PET-MAD-S 1.6 (machine-learned potential) gives the L10 TiAl (110) surface (film thickness 8.0 Å) a surface energy γ of 1.90 J/m².